{"compound": "gaseous Cu(N(CH3)2)(dmap)", "system": "dmap: 1-dimethylamino-2-propoxide", "method": "ωB97X-D3(BJ)", "dipole moment [D]": 5.22}
{"compound": "gaseous W(Si(CH3)3(O))ClF4", "method": "ωB97X-D3(BJ)", "dipole moment [D]": 5.61}
{"compound": "gaseous RuH(OSiH2OSiH2OH)(chd)(CO)2", "system": "chd: 1,3-cyclohexadiene", "method": "ωB97X-D3(BJ)", "dipole moment [D]": 5.13}
{"compound": "gaseous Zr(C5H9N2)4 (C5H9N2 has SMILES CC(=N)C=C(C)[NH-])", "system": "from the crystal with space group P21/c, 8 formula units per primitive cell", "method": "rev-vdW-DF2", "dipole moment [D]": 0.00, "mean Zr-N bond length [Å]": 2.300}
{"compound": "gaseous RuO3(OH)(SH)", "method": "ωB97X-D3(BJ)", "remark": "a species has a lower, rearranged form; a ground state's spin is unsure", "dipole moment [D]": 2.17}
{"compound": "gaseous Mn(OH)(hfac)", "system": "name: (hexafluoroacetylacetonato)(hydroxo)manganese", "method": "ωB97M-V without VV10//ωB97X-D3(BJ)", "dipole moment [D]": 1.31}
{"compound": "gaseous RhH(CH2CHCH2)F(CO)", "method": "ωB97X-D3(BJ)", "dipole moment [D]": 5.01}
{"compound": "gaseous Fe(tmeda)(C6H14N3)2 (C6H14N3 has SMILES CC[N-]N=NC(C)(C)C)", "system": "from the crystal with space group Pna21, 4 formula units per primitive cell, an ordered model of a disordered crystal", "method": "rev-vdW-DF2", "dipole moment [D]": 5.40, "mean Fe-N bond length [Å]": 2.182}
{"compound": "gaseous Fe(CO)4(PMe3)", "system": "name: tetracarbonyl(trimethylphosphine)iron", "method": "ωB97M-V without VV10//ωB97X-D3(BJ)", "dipole moment [D]": 4.95}
{"compound": "gaseous Rh(CH3N(CH3)NH)(cod)", "system": "cod: 1,5-cyclooctadiene", "method": "ωB97X-D3(BJ)", "dipole moment [D]": 2.50}
{"compound": "gaseous In(CH3CH(CH3)O)F2", "method": "ωB97X-D3(BJ)", "dipole moment [D]": 3.39}